DFT (PBEsol) gives ordered Mg₀.₇₅Zn₀.₂₅S₀.₅Te₀.₅ [Pmm2] a static dielectric constant of 8.6. DFT (PBEsol) gives the cesium potassium palladium chloride CsKPdCl₄ [Pmmm] ((001) plane strained biaxially by +3%, remaining dimensions unchanged) a static dielectric constant of 6.0. DFT (PBEsol) predicts that the potassium indium chloride KInCl₃ [R3] (-0.5% (0001) biaxial strain) has a static dielectric constant of 9.8. DFT (PBEsol) gives ScAl2B2N5 [Imm2] a static dielectric constant of 19.0. DFT (PBEsol) predicts that K₃BAs₂ [C2/c] has a static dielectric constant of 9.8. r2SCAN meta-GGA predicts that the magnesium yttrium fluoride MgY₂F₈ [C2/m] (uniaxial strain ∥ [010]: +3%) has a static dielectric constant of 8.7. DFT (PBEsol) gives KNaLi2Be4SbP3 [Cm] (remark: doubtful) a static dielectric constant of 13.0. DFT (PBEsol) gives CuNa₄KO₂Se [P4/mmm] (+3% [001] uniaxial strain, lateral dimensions fixed) a static dielectric constant of 8.9. r2SCAN meta-GGA gives Ga5BN6 [P3m1] a static dielectric constant of 15.5. r2SCAN+D3(BJ) gives ordered Cs₀.₂₅K₀.₇₅H [I4/mmm] (+2.4% (001) biaxial strain) a static dielectric constant of 12.9. r2SCAN meta-GGA predicts that Ca4H6BrCl [C2/m] (+0.75% biaxial strain in the (010) plane) has a static dielectric constant of 13.7. r2SCAN meta-GGA gives Sr₅BaSe₂Te₄ [C2/m] a static dielectric constant of 11.1.